First-principles data

Formula  Space group  Case  Theory  Remark  Result  experiment
martensitic NbCo2Sn  -  neutral Sn-site vacancy (14-fold site), 32 atoms/cell  DFT-HSE06  -  mean density of states in a window of roughly ±0.4 eV centred on E_F 0.219 states/eV per atom; spin polarisation of the electronic states near the Fermi level 51.78 %; cell spin magnetic moment 19.89 Bohr magnetons; maximum spin magnetic moment on a single atom 1.595 Bohr magnetons  -
orthorhombic YAlN2  Pna21  Ga substitutional on Y, substitution level 1/8  DD-r2SCANH  -  theoretical largest gap near E_F 4.520 eV; theoretical E_gap (HOMO-LUMO) 4.520 eV  -
Au5Ag4Al  P4/mmm  (110) surface, 4.2 Å film  DFT-HSE06  -  mean density of states in a window of roughly ±0.2 eV centred on E_F 0.286 states/eV per atom  -
hexagonal LaAg2Al3  P6/mmm  -  r2SCAN-L  -  mean density of states in a window of roughly ±0.4 eV centred on E_F 0.301 states/eV per atom  -
VPd  P4/mmm  (110) surface, 5.6 Å film  DFT-r2SCAN  -  mean density of states in a window of roughly ±0.2 eV centred on E_F 1.193 states/eV per atom  -
orthorhombic VNiGe  Pnma  (110) facet, d_slab = 9.3 Å  DFT-r2SCAN  -  surface energy γ 2.1 J/m^2  -
tetragonal K5AuI4  I4/mmm  -  r2SCAN+D3(BJ)-ATM+SOC  doubtful: it includes the strain energy of another functional's geometry  E_form -1.5 eV/atom  -
triclinic Re2SSe2Te  P-1  -  rev-vdW-DF2  -  electron effective mass m* 1.32 m_e  -
tetragonal Na2TlPO4  I-42m  (100) facet, d_slab = 11.2 Å  DFT-PBEsol  -  surface energy γ 0.5 J/m^2  -
Hg2SiTe4  I-4  Cd substituting for Hg (site 2 of 2), 1 in 10  DD-r2SCANH  -  theoretical largest gap near E_F 1.318 eV; theoretical E_gap (HOMO-LUMO) 1.318 eV  -
tetragonal MnAl  P4/mmm  -  DFT (LDA)  -  mean density of states in a window of roughly ±0.4 eV centred on E_F 0.682 states/eV per atom; spin polarisation of the electronic states near the Fermi level -33.90 %; maximum spin magnetic moment on a single atom 2.018 Bohr magnetons  MnAl (τ, P4/mmm): ordered moment 1.94 μB (for Mn)
tetragonal Hf4ZrC2N3  I4mm  (110) facet, d_slab = 9.1 Å  DFT-PBEsol  -  surface energy γ 1.7 J/m^2  -
MgSiO3  Imm2  neutral Mg-on-Si antisite (site 1 of 2), 30-atom cell  DFT-PBEsol  doubtful: the moment doesn't fit the electron count, so bands are partly filled on this k-mesh  cell spin magnetic moment 1.459 Bohr magnetons; maximum spin magnetic moment on a single atom 0.221 Bohr magnetons  -
orthorhombic In2GaP3  Pmm2  Sb substitutional on P (site 4 of 4), substitution level 1/12  DFT-PBEsol  -  substitution energy 0.8 eV  -
orthorhombic MoNi5  Cmmm  -  SCAN+rVV10  -  mean density of states in a window of roughly ±0.2 eV centred on E_F 0.867 states/eV per atom  -
rhombohedral Ca2BiSbO6  R-3  W substitutional on Sb, substitution level 1/4  DFT-HSE06  doubtful: it includes the strain energy of another functional's geometry  substitution energy -1.5 eV  -